First-principles data

With HSE06, we obtain for monoclinic Ca2C3 (space group C2/m, no. 12) a computed energy gap of 1.8 eV.
With r2SCAN, we obtain for orthorhombic Mg2AlNbO6 (space group Pna21, no. 33) a formation energy of -3.1 eV per atom.
With r2SCAN, we obtain for the (111) surface of cubic ScZrFe4 (space group F-43m, no. 216) a surface energy γ of 2.3 J/m2.
With PET-MAD, harmonic, on a structure that the potential relaxed and DFT didn't, we obtain for orthorhombic Zn3PtO5 (space group Pbam, no. 55) a lowest Γ-point optical phonon frequency from a machine-learned potential (negative if imaginary) of 58 cm⁻¹, a maximum phonon frequency at Γ from a machine-learned interatomic potential (no NAC) of 658 cm⁻¹, a lowest cell-doubling zone-boundary phonon frequency (MLIP, imaginary modes shown as negative) of 36 cm⁻¹, a largest imaginary phonon frequency from a machine-learning potential (given as negative, 0 if none) of 0 cm⁻¹, an upper limit of the phonon spectrum predicted by an ML potential of 662 cm⁻¹ and an average phonon frequency from a machine-learning interatomic potential of 342 cm⁻¹.
With r2SCAN, we obtain for the (201) surface of orthorhombic CaPdSn (space group Pnma, no. 62) a surface energy γ of 1.0 J/m2.
With r²SCAN+U, we obtain for Ti2GeO5 (space group Pnma) a magnetization M of 0.0 μB/atom.
Calculations on double perovskite Ba2CaIrO6 with r2SCAN yield a bulk modulus of 122 GPa.
Calculations on orthorhombic CaTiN2 (space group Pmmn, no. 59) with HSE06 yield a computed minimum vertical gap between the valence and conduction bands of 1.84 eV.
Calculations on tetragonal Mn3PdGa8 (space group P4/mmm, no. 123) with r2SCAN yield a G-modulus of 49 GPa and a Young's modulus of 124 GPa.
With r2SCAN, we obtain for cubic NaSrSb (space group F-43m, no. 216) a highest piezoelectric coupling k² for thickness-shear vibration of 3.5 %, a highest e31,f of a substrate-clamped film of 0.24 C m⁻² and a highest thin-film figure of merit for energy harvesting (e31,f²/ε) of 0.7 GPa.
With r2SCAN, we obtain for tetragonal MgRuO4 (space group I41md, no. 109) a cell volume per atom of 11 Å3/atom.
With r²SCAN+rVV10, we obtain for Ag2TiSnO6 (space group P2/m) a ρ_calc of 6.44 g/cm3, an energy above the convex hull of competing phases of 26 meV per atom, a crystal binding energy relative to isolated atoms of 4.83 eV per atom and a density of states at the Fermi level of 0.21 per eV per atom.